Relaxed structures from a DFT study of Ge at the coincidence interface of Cu(111) with Ti-terminated TiN(111)

They can include metastable forms and reference structures, such as a clean host or a free molecule. Learned potentials proposed many of the starting structures, and made any amorphous part.

A slab (Cu84GeN27Ti36, net moment 3.8 μB), relaxed in r2SCAN with the first 30 atoms held:
148
Lattice="7.5849 4.3791 0 -7.5849 4.3791 0 0 0 34.93" pbc="T T F"
N -1.696 2.94 12.618
N 3.361 2.94 12.618
N 0.833 7.319 12.618
N 0.833 1.48 12.66
N -4.224 4.399 12.66
N 0.833 4.399 12.66
N 5.889 4.399 12.66
N -1.696 5.859 12.66
N 3.361 5.859 12.66
Ti -2.523 1.507 13.802
Ti 2.534 1.507 13.802
Ti -0.041 2.94 13.802
Ti 5.015 2.94 13.802
Ti -2.523 4.372 13.802
Ti 2.534 4.372 13.802
Ti 0.006 5.886 13.802
Ti 2.487 7.319 13.802
Ti 0.006 8.751 13.802
Cu -1.696 2.94 16.009
Cu 3.361 2.94 16.009
Cu 0.833 7.319 16.009
Cu -0.502 0.866 16.082
Cu -4.089 2.943 16.082
Cu 0.968 2.943 16.082
Cu -5.553 5.011 16.082
Cu -0.496 5.011 16.082
Cu 4.561 5.011 16.082
Cu -3.03 5.244 16.082
Cu 2.026 5.245 16.082
Cu -1.56 7.322 16.082
Ge -1.696 2.939 4.53
Ti -0.016 0.031 6.487
Ti -2.533 1.488 6.495
Ti 2.521 1.484 6.509
Ti -5.054 2.939 6.487
Ti -0.02 2.939 6.495
Ti 5.041 2.939 6.509
Ti -2.533 4.391 6.495
Ti 2.521 4.395 6.509
Ti -0.016 5.848 6.487
N -5.912 4.395 7.646
N 1.673 5.863 7.646
N -0.848 7.319 7.647
N -0.85 1.475 7.661
N -3.386 2.939 7.661
N 1.688 2.939 7.661
N -0.85 4.404 7.661
N 4.198 4.388 7.661
N -3.387 5.869 7.661
Ti 0.836 1.481 8.881
Ti -1.695 2.939 8.875
Ti 3.361 2.939 8.882
Ti -4.224 4.403 8.881
Ti 0.836 4.398 8.881
Ti 5.887 4.397 8.881
Ti -1.698 5.861 8.881
Ti 3.361 5.855 8.881
Ti 0.833 7.318 8.868
N -0.01 0.02 10.145
N -5.067 2.94 10.145
N -0.01 5.859 10.145
N -2.539 1.479 10.151
N 2.518 1.479 10.153
N -0.009 2.94 10.151
N 5.048 2.94 10.153
N -2.539 4.4 10.15
N 2.518 4.4 10.153
Ti -0.851 1.477 11.423
Ti -3.385 2.94 11.422
Ti 1.671 2.94 11.426
Ti -5.908 4.402 11.421
Ti -0.851 4.403 11.423
Ti 4.206 4.403 11.426
Ti -3.379 5.856 11.426
Ti 1.677 5.857 11.422
Ti -0.856 7.319 11.422
Cu -2.936 2.189 18.154
Cu -0.421 2.24 18.154
Cu 2.12 2.189 18.154
Cu -6.779 4.392 18.154
Cu -4.222 4.401 18.158
Cu -1.722 4.392 18.154
Cu 0.835 4.401 18.158
Cu 3.334 4.393 18.154
Cu 5.891 4.401 18.158
Cu -2.949 6.619 18.154
Cu -0.408 6.569 18.154
Cu 2.107 6.619 18.154
Cu -1.688 1.482 20.222
Cu 0.836 1.48 20.215
Cu -5.488 3.675 20.222
Cu -2.962 3.666 20.222
Cu -0.431 3.675 20.222
Cu 2.095 3.666 20.222
Cu 4.625 3.675 20.222
Cu -4.216 5.861 20.222
Cu -1.693 5.859 20.215
Cu 0.84 5.861 20.222
Cu 3.364 5.859 20.215
Cu -0.433 8.046 20.222
Cu -0.429 0.751 22.286
Cu -4.223 2.94 22.286
Cu -1.694 2.941 22.285
Cu 0.834 2.94 22.286
Cu 3.362 2.941 22.285
Cu -5.487 5.131 22.285
Cu -2.957 5.13 22.286
Cu -0.43 5.131 22.285
Cu 2.1 5.13 22.286
Cu 4.627 5.131 22.285
Cu -1.695 7.319 22.286
Cu 0.834 7.32 22.285
Cu -2.956 2.212 24.351
Cu -0.427 2.212 24.352
Cu 2.101 2.212 24.351
Cu -6.748 4.402 24.351
Cu -4.22 4.402 24.351
Cu -1.692 4.402 24.351
Cu 0.836 4.402 24.351
Cu 3.365 4.402 24.351
Cu 5.893 4.402 24.351
Cu -2.956 6.591 24.352
Cu -0.428 6.592 24.351
Cu 2.101 6.591 24.352
Cu -1.689 1.485 26.411
Cu 0.84 1.484 26.41
Cu -5.481 3.674 26.411
Cu -2.953 3.674 26.41
Cu -0.424 3.674 26.411
Cu 2.104 3.674 26.41
Cu 4.632 3.673 26.411
Cu -4.217 5.864 26.411
Cu -1.688 5.863 26.41
Cu 0.84 5.864 26.411
Cu 3.368 5.863 26.41
Cu -0.425 8.053 26.41
Cu -0.425 0.754 28.452
Cu -4.217 2.944 28.452
Cu -1.689 2.944 28.453
Cu 0.839 2.944 28.452
Cu 3.367 2.944 28.453
Cu -5.481 5.133 28.452
Cu -2.953 5.134 28.452
Cu -0.425 5.133 28.452
Cu 2.104 5.134 28.452
Cu 4.632 5.133 28.452
Cu -1.689 7.323 28.452
Cu 0.839 7.323 28.453

A slab (Cu84GeN27Ti36, net moment 3.9 μB), relaxed in r2SCAN with the first 30 atoms held:
148
Lattice="7.5849 4.3791 0 -7.5849 4.3791 0 0 0 34.93" pbc="T T F"
N -1.696 2.94 12.618
N 3.361 2.94 12.618
N 0.833 7.319 12.618
N 0.833 1.48 12.66
N -4.224 4.399 12.66
N 0.833 4.399 12.66
N 5.889 4.399 12.66
N -1.696 5.859 12.66
N 3.361 5.859 12.66
Ti -2.523 1.507 13.802
Ti 2.534 1.507 13.802
Ti -0.041 2.94 13.802
Ti 5.015 2.94 13.802
Ti -2.523 4.372 13.802
Ti 2.534 4.372 13.802
Ti 0.006 5.886 13.802
Ti 2.487 7.319 13.802
Ti 0.006 8.751 13.802
Cu -1.696 2.94 16.009
Cu 3.361 2.94 16.009
Cu 0.833 7.319 16.009
Cu -0.502 0.866 16.082
Cu -4.089 2.943 16.082
Cu 0.968 2.943 16.082
Cu -5.553 5.011 16.082
Cu -0.496 5.011 16.082
Cu 4.561 5.011 16.082
Cu -3.03 5.244 16.082
Cu 2.026 5.245 16.082
Cu -1.56 7.322 16.082
Ge -5.906 4.399 4.495
Ti 0.017 0.02 6.513
Ti -2.542 1.474 6.5
Ti 2.505 1.458 6.514
Ti -0.001 2.923 6.484
Ti 5.043 2.945 6.5
Ti -5.08 2.961 6.513
Ti -2.556 4.399 6.484
Ti 2.526 4.399 6.5
Ti -0.001 5.875 6.484
N -0.853 4.399 7.622
N -0.86 1.487 7.653
N -3.372 2.937 7.652
N 1.673 2.949 7.653
N -5.909 4.399 7.722
N 4.204 4.399 7.661
N 1.673 5.85 7.653
N -3.372 5.861 7.652
N -0.859 7.312 7.652
Ti 0.826 1.492 8.887
Ti -1.693 2.944 8.87
Ti 3.359 2.936 8.877
Ti -4.209 4.399 8.886
Ti 0.828 4.399 8.866
Ti 5.894 4.399 8.873
Ti -1.693 5.855 8.866
Ti 3.359 5.862 8.874
Ti 0.826 7.306 8.89
N -2.537 1.482 10.147
N 5.047 2.938 10.147
N 2.517 4.399 10.147
N -0.011 0.02 10.152
N 2.519 1.482 10.152
N -5.066 2.938 10.152
N -0.012 2.942 10.152
N -2.535 4.399 10.152
N -0.011 5.857 10.152
Ti -0.852 1.477 11.425
Ti -3.385 2.938 11.425
Ti 1.671 2.941 11.425
Ti -5.907 4.404 11.423
Ti -0.851 4.404 11.42
Ti 4.206 4.404 11.419
Ti -3.378 5.856 11.425
Ti 1.678 5.853 11.425
Ti -0.859 7.318 11.425
Cu -2.936 2.189 18.154
Cu -0.421 2.24 18.154
Cu 2.12 2.189 18.154
Cu -6.779 4.392 18.154
Cu -4.222 4.401 18.158
Cu -1.722 4.392 18.154
Cu 0.835 4.401 18.158
Cu 3.334 4.392 18.154
Cu 5.892 4.401 18.158
Cu -2.949 6.619 18.154
Cu -0.408 6.569 18.154
Cu 2.108 6.619 18.154
Cu -1.688 1.482 20.222
Cu 0.836 1.48 20.215
Cu -5.488 3.675 20.222
Cu -2.961 3.666 20.222
Cu -0.431 3.675 20.222
Cu 2.095 3.666 20.223
Cu 4.625 3.675 20.222
Cu -4.216 5.861 20.222
Cu -1.692 5.859 20.215
Cu 0.841 5.861 20.222
Cu 3.364 5.859 20.215
Cu -0.433 8.045 20.223
Cu -0.429 0.751 22.286
Cu -4.223 2.939 22.286
Cu -1.694 2.941 22.285
Cu 0.834 2.94 22.286
Cu 3.363 2.941 22.285
Cu -5.486 5.131 22.285
Cu -2.957 5.13 22.286
Cu -0.43 5.131 22.285
Cu 2.1 5.13 22.286
Cu 4.627 5.131 22.285
Cu -1.694 7.319 22.286
Cu 0.835 7.32 22.285
Cu -2.955 2.212 24.351
Cu -0.427 2.212 24.352
Cu 2.101 2.212 24.351
Cu -6.748 4.401 24.351
Cu -4.22 4.402 24.351
Cu -1.691 4.401 24.351
Cu 0.837 4.402 24.351
Cu 3.365 4.401 24.351
Cu 5.893 4.402 24.351
Cu -2.955 6.591 24.352
Cu -0.427 6.591 24.351
Cu 2.101 6.591 24.352
Cu -1.688 1.484 26.411
Cu 0.841 1.484 26.41
Cu -5.48 3.673 26.411
Cu -2.953 3.674 26.41
Cu -0.424 3.673 26.411
Cu 2.104 3.674 26.411
Cu 4.633 3.673 26.411
Cu -4.216 5.863 26.411
Cu -1.688 5.863 26.41
Cu 0.84 5.863 26.411
Cu 3.369 5.863 26.41
Cu -0.424 8.053 26.41
Cu -0.424 0.754 28.452
Cu -4.217 2.943 28.452
Cu -1.689 2.944 28.453
Cu 0.84 2.943 28.452
Cu 3.368 2.944 28.453
Cu -5.481 5.133 28.452
Cu -2.953 5.133 28.452
Cu -0.424 5.133 28.452
Cu 2.104 5.133 28.452
Cu 4.632 5.133 28.452
Cu -1.689 7.322 28.452
Cu 0.84 7.323 28.453

A slab (Cu83GeN27Ti36, net moment 5.6 μB), relaxed in r2SCAN with the first 30 atoms held:
147
Lattice="7.5849 4.3791 0 -7.5849 4.3791 0 0 0 34.93" pbc="T T F"
N -1.696 2.94 12.618
N 3.361 2.94 12.618
N 0.833 7.319 12.618
N 0.833 1.48 12.66
N -4.224 4.399 12.66
N 0.833 4.399 12.66
N 5.889 4.399 12.66
N -1.696 5.859 12.66
N 3.361 5.859 12.66
Ti -2.523 1.507 13.802
Ti 2.534 1.507 13.802
Ti -0.041 2.94 13.802
Ti 5.015 2.94 13.802
Ti -2.523 4.372 13.802
Ti 2.534 4.372 13.802
Ti 0.006 5.886 13.802
Ti 2.487 7.319 13.802
Ti 0.006 8.751 13.802
Cu -1.696 2.94 16.009
Cu 3.361 2.94 16.009
Cu 0.833 7.319 16.009
Cu -0.502 0.866 16.082
Cu -4.089 2.943 16.082
Cu 0.968 2.943 16.082
Cu -5.553 5.011 16.082
Cu -0.496 5.011 16.082
Cu 4.561 5.011 16.082
Cu -3.03 5.244 16.082
Cu 2.026 5.245 16.082
Cu -1.56 7.322 16.082
Ti -0.01 0.019 6.502
Ti -2.538 1.479 6.502
Ti 2.519 1.479 6.502
Ti -5.067 2.939 6.502
Ti -0.01 2.939 6.502
Ti 5.046 2.939 6.502
Ti -2.538 4.398 6.502
Ti 2.518 4.399 6.502
Ti -0.01 5.859 6.502
N -0.853 1.48 7.655
N -3.381 2.939 7.655
N 1.676 2.939 7.655
N -5.909 4.399 7.656
N -0.853 4.399 7.655
N 4.204 4.399 7.656
N -3.381 5.859 7.656
N 1.676 5.859 7.656
N -0.853 7.318 7.655
Ti 0.833 1.479 8.877
Ti -1.695 2.939 8.881
Ti 3.361 2.939 8.881
Ti -4.224 4.398 8.877
Ti 0.833 4.399 8.877
Ti 5.89 4.399 8.877
Ti -1.695 5.858 8.877
Ti 3.361 5.858 8.877
Ti 0.833 7.318 8.881
N -0.01 0.019 10.15
N -2.538 1.48 10.149
N 2.519 1.48 10.149
N -5.067 2.939 10.149
N -0.01 2.94 10.15
N 5.046 2.939 10.149
N -2.538 4.399 10.149
N 2.518 4.399 10.149
N -0.009 5.859 10.15
Ti -0.85 1.476 11.424
Ti -3.386 2.939 11.424
Ti 1.671 2.939 11.424
Ti -5.907 4.404 11.424
Ti -0.851 4.404 11.424
Ti 4.206 4.404 11.424
Ti -3.379 5.855 11.424
Ti 1.678 5.855 11.425
Ti -0.858 7.319 11.424
Cu -2.936 2.189 18.155
Cu -0.42 2.24 18.155
Cu 2.12 2.19 18.154
Cu -6.78 4.392 18.154
Cu -4.223 4.402 18.159
Cu -1.723 4.393 18.155
Cu 0.836 4.402 18.159
Cu 3.335 4.392 18.154
Cu 5.891 4.399 18.159
Cu -2.949 6.619 18.154
Cu -0.408 6.568 18.154
Cu 2.108 6.62 18.154
Cu -1.687 1.48 20.22
Cu 0.837 1.479 20.214
Cu -5.49 3.676 20.223
Cu -2.962 3.667 20.22
Cu -0.429 3.676 20.22
Cu 2.098 3.666 20.223
Cu 4.625 3.673 20.223
Cu -4.217 5.862 20.223
Cu -1.693 5.86 20.214
Cu 0.842 5.862 20.222
Cu 3.364 5.859 20.214
Cu -0.432 8.043 20.223
Cu -0.427 0.749 22.283
Cu -4.223 2.941 22.283
Cu -1.692 2.941 22.276
Cu 0.837 2.941 22.283
Cu 3.364 2.941 22.29
Cu -5.486 5.132 22.288
Cu -2.957 5.132 22.283
Cu -0.426 5.133 22.282
Cu 2.102 5.131 22.289
Cu 4.628 5.129 22.282
Cu -1.693 7.318 22.289
Cu 0.836 7.321 22.29
Cu -2.958 2.21 24.338
Cu -0.427 2.21 24.34
Cu -1.692 4.402 24.338
Cu 2.101 2.211 24.357
Cu -6.749 4.4 24.356
Cu -4.22 4.4 24.354
Cu 0.835 4.4 24.355
Cu 3.365 4.399 24.357
Cu 5.892 4.402 24.355
Cu -2.957 6.589 24.357
Cu -0.428 6.591 24.356
Cu 2.1 6.591 24.357
Cu -1.689 1.495 26.406
Cu 0.84 1.482 26.407
Cu -5.475 3.669 26.418
Cu -2.943 3.667 26.405
Cu -0.436 3.666 26.405
Cu 2.097 3.67 26.417
Cu 4.633 3.678 26.418
Cu -4.212 5.858 26.418
Cu -1.689 5.862 26.407
Cu 0.834 5.858 26.418
Cu 3.367 5.861 26.406
Cu -0.426 8.058 26.418
Cu 2.104 5.131 28.449
Cu -1.688 7.32 28.45
Cu -0.421 0.751 28.47
Cu -4.219 2.94 28.469
Cu 0.842 2.94 28.469
Cu 3.368 2.941 28.455
Cu -5.481 5.131 28.45
Cu -2.952 5.134 28.47
Cu -0.425 5.134 28.469
Cu 4.63 5.129 28.47
Cu 0.839 7.321 28.455
Ge -1.689 2.942 28.666

A slab (Cu83GeN27Ti36, net moment 3.8 μB), relaxed in r2SCAN with the first 30 atoms held:
147
Lattice="7.5849 4.3791 0 -7.5849 4.3791 0 0 0 34.93" pbc="T T F"
N -1.696 2.94 12.618
N 3.361 2.94 12.618
N 0.833 7.319 12.618
N 0.833 1.48 12.66
N -4.224 4.399 12.66
N 0.833 4.399 12.66
N 5.889 4.399 12.66
N -1.696 5.859 12.66
N 3.361 5.859 12.66
Ti -2.523 1.507 13.802
Ti 2.534 1.507 13.802
Ti -0.041 2.94 13.802
Ti 5.015 2.94 13.802
Ti -2.523 4.372 13.802
Ti 2.534 4.372 13.802
Ti 0.006 5.886 13.802
Ti 2.487 7.319 13.802
Ti 0.006 8.751 13.802
Cu -1.696 2.94 16.009
Cu 3.361 2.94 16.009
Cu 0.833 7.319 16.009
Cu -0.502 0.866 16.082
Cu -4.089 2.943 16.082
Cu 0.968 2.943 16.082
Cu -5.553 5.011 16.082
Cu -0.496 5.011 16.082
Cu 4.561 5.011 16.082
Cu -3.03 5.244 16.082
Cu 2.026 5.245 16.082
Cu -1.56 7.322 16.082
Ge -1.696 2.94 4.53
Ti -0.016 0.031 6.486
Ti -2.533 1.488 6.494
Ti 2.521 1.484 6.508
Ti -5.054 2.939 6.486
Ti -0.02 2.94 6.494
Ti 5.041 2.939 6.509
Ti -2.533 4.391 6.494
Ti 2.521 4.395 6.509
Ti -0.016 5.849 6.486
N -5.912 4.395 7.646
N 1.673 5.863 7.646
N -0.848 7.319 7.646
N -0.85 1.475 7.661
N -3.386 2.939 7.661
N 1.688 2.939 7.661
N -0.85 4.404 7.661
N 4.198 4.389 7.661
N -3.387 5.87 7.661
Ti 0.836 1.481 8.881
Ti -1.695 2.939 8.875
Ti 3.361 2.939 8.882
Ti -4.224 4.403 8.881
Ti 0.836 4.398 8.881
Ti 5.887 4.397 8.881
Ti -1.698 5.861 8.881
Ti 3.361 5.856 8.881
Ti 0.833 7.318 8.867
N -0.01 0.02 10.145
N -5.067 2.94 10.145
N -0.01 5.859 10.145
N -2.539 1.479 10.151
N 2.518 1.479 10.152
N -0.009 2.94 10.151
N 5.048 2.94 10.153
N -2.539 4.4 10.15
N 2.518 4.4 10.152
Ti -0.851 1.477 11.423
Ti -3.385 2.94 11.422
Ti 1.671 2.94 11.426
Ti -5.908 4.402 11.421
Ti -0.851 4.403 11.423
Ti 4.206 4.403 11.426
Ti -3.379 5.856 11.426
Ti 1.677 5.857 11.422
Ti -0.856 7.319 11.422
Cu -2.937 2.189 18.154
Cu -0.422 2.24 18.155
Cu 2.12 2.188 18.153
Cu -6.779 4.392 18.154
Cu -4.222 4.4 18.158
Cu -1.723 4.392 18.155
Cu 0.834 4.4 18.159
Cu 3.333 4.392 18.154
Cu 5.891 4.4 18.159
Cu -2.95 6.62 18.153
Cu -0.409 6.569 18.154
Cu 2.106 6.619 18.154
Cu -1.688 1.482 20.224
Cu 0.836 1.479 20.215
Cu -5.488 3.673 20.222
Cu -2.961 3.665 20.225
Cu -0.433 3.674 20.224
Cu 2.094 3.664 20.222
Cu 4.624 3.676 20.221
Cu -4.215 5.86 20.221
Cu -1.693 5.859 20.216
Cu 0.838 5.861 20.221
Cu 3.363 5.858 20.215
Cu -0.433 8.046 20.222
Cu -0.428 0.752 22.288
Cu -4.222 2.937 22.287
Cu -1.695 2.94 22.293
Cu 0.832 2.938 22.287
Cu 3.362 2.94 22.283
Cu -5.484 5.129 22.281
Cu -2.956 5.13 22.288
Cu -0.432 5.13 22.286
Cu 2.096 5.128 22.282
Cu 4.625 5.132 22.286
Cu -1.695 7.321 22.282
Cu 0.834 7.319 22.283
Cu 2.103 2.208 24.346
Cu -6.744 4.403 24.347
Cu -4.213 4.397 24.349
Cu 3.362 4.402 24.346
Cu 5.894 4.41 24.349
Cu -2.952 6.593 24.347
Cu -0.43 6.594 24.346
Cu 2.101 6.587 24.347
Cu -2.952 2.213 24.361
Cu -0.428 2.213 24.361
Cu -1.691 4.399 24.361
Cu 0.831 4.398 24.35
Cu -1.689 1.506 26.446
Cu 0.831 1.487 26.406
Cu -5.479 3.673 26.396
Cu -2.933 3.662 26.445
Cu -0.445 3.661 26.445
Cu 2.1 3.674 26.396
Cu 4.633 3.674 26.396
Cu -4.218 5.859 26.397
Cu -1.689 5.852 26.406
Cu 0.838 5.859 26.397
Cu 3.377 5.867 26.406
Cu -0.428 8.054 26.396
Cu -0.412 0.732 28.419
Cu -4.243 2.941 28.417
Cu 0.862 2.94 28.417
Cu -5.48 5.13 28.446
Cu 2.1 5.13 28.445
Cu 4.617 5.111 28.418
Cu -2.966 5.154 28.419
Cu -0.416 5.153 28.418
Cu -1.691 7.324 28.446
Cu 3.366 2.942 28.453
Cu 0.838 7.321 28.453
